Within scalar-relativistic MP2, an isolated Li⁰–Cl⁰ atom pair (lowest-energy state found, classical scattering from the repulsive branch, as a function of c.m. collision energy) (remark: not checked against measurements; less sure, as one determinant describes the pair poorly) is found to have a MTCS at 3000 eV of 0.0815 Å².
Within RPBE + Boltzmann transport, Al2NiSc in Cmcm, orthorhombic (remark: the same calculation in r2SCAN missed its lab check) is found to have a ρa(673 K), phonon-limited of 32.0 μΩ·cm, an electron-phonon resistivity at 673 K along [010] of 55.7 μΩ·cm, a phonon-limited electrical resistivity along c at 673 K of 66.7 μΩ·cm and a direction-averaged phonon-limited resistivity at 673 K of 46.7 μΩ·cm.
Within r²SCAN+rVV10, hydroxylated rutile SnO2(110), with 4.7 terminal OH and 4.7 bridging OH per nm², after adsorbing 4.7 HF per nm² (1.29 nm² supercell) (remark: sensitive to the slab's thickness) is found to have a valence-band maximum (VBM) of the upper half-slab on the absolute vacuum scale of -7.35 eV and a LUMO level of the upper half of the slab relative to vacuum of -5.05 eV.
Within r²SCAN+rVV10, hydroxylated anatase TiO2(001) (4.7 terminal OH nm⁻²) after exchange of 0.8 OH nm⁻² for Cl (1.28 nm² supercell) (remark: a rebuilt layer, which a real surface needn't reach; from a provisional projection) is found to have an arithmetic mean of the Cl-Ti ICOHP over added Cl atoms bonded to 1 Ti of -3.86 eV and a mean Cl-Ti bond order (ICOBI) for added Cl bonded to 1 Ti of 0.74.
Within RPBE//rev-vdW-DF2, C2H5* → CH3CH* + H* on the Si-terminated tetragonal MoSi2(112) surface (remark: the barrier may be too low, as DFT didn't follow the whole path) is found to have a reaction barrier measured from the adsorbed reactant of 1.74 eV.
Within PBEsol on r²SCAN geometries, the N knock-on in trisilicon tetranitride (Si3N4) (β-Si3N4, 182-atom supercell, T = 0 K, single 20.6 eV recoil event, site not on a 3-fold axis, coordinated by 3 Si, initial velocity ≈3° from [10-10] and 74° from the vector to a bonded atom, N lying 4.2 Å along and 0.2 Å off the recoil line) (remark: not checked against measurements) is found to have a highest potential energy of any trajectory frame, referenced to the ideal crystal of 16.19 eV.
Within r²SCAN+rVV10, polar orthorhombic (Pca21) ZrO2 with N on 3.12% of the anion sites and compensating vacancies on 1.56% of the O sites ((001) film at -2% biaxial strain, Zr32O61N2 cell) (remark: not checked against measurements) is found to have a calculated energy gap (counting any defect levels) of 3.7 eV.
W impurity at the Sigma 3 (111) symmetric tilt boundary about [1-10] in bcc Mo (solute coverage of one atom per 0.69 nm²) was studied in RPBE (remark: the same calculation in r2SCAN missed its lab check), where its energy change on moving the solute from a substitutional site in bulk Mo to the most stable segregation site equals 0.00 eV.
the gas-phase silylation WH2Cp2 + SiH4 → WH(SiH3)Cp2 + H2 was studied in transition-state theory with Eckart tunneling on ωB97M-V//ωB97X-D3(BJ) (remark: not checked against measurements), where its decadic logarithm of the reaction rate constant in cm³ per molecule per second at 100 °C in the high-pressure limit equals -43.5, its decadic logarithm of the reaction rate constant in cm³ per molecule per second at 200 °C in the high-pressure limit equals -37.3, its decadic logarithm of the reaction rate constant in cm³ per molecule per second at 300 °C in the high-pressure limit equals -33.2 and its decadic logarithm of the reaction rate constant in cm³ per molecule per second at 400 °C in the high-pressure limit equals -30.2.
Within r²SCAN with semicore states, an O atom (bonded to 2 In and 2 Zn at 1.97 to 2.28 Å) (the lower in coupling of 2 such) in amorphous indium zinc oxide with an atomic In:Zn ratio of 1:1 (sample 1, generated by quenching, no defect introduced) (remark: such values missed their lab check; a learned potential made the glass) is found to have a C_Q(¹⁷O) of -1.50 MHz.
w-GaN:Lu with Lu at 16.7% of cation sites ((0001) film under -3% biaxial strain, one quasirandom Ga40Lu8N48 supercell, lowest of the unconstrained polarization-reversal paths found, 48 f.u. reversed) was studied in HSE06 on r²SCAN+rVV10 geometries, where its calculated energy gap (at the transition state) equals 3.1 eV.
A tin dopant on a lanthanum site (Sn_La) in rhombohedral perovskite lanthanum aluminum oxide (each chemical potential set to the energy per atom of the pure element) was studied in HSE06 (remark: a hybrid suits this metal reservoir poorly; not checked against measurements), where its energy of defect formation with the Fermi level at the gap centre equals 7.26 eV, its defect charge state q (EF at midgap) equals -1 e, its formation energy at the VBM for charge state +1 equals 5.18 eV and its formation energy at the VBM for charge state -1 equals 9.97 eV.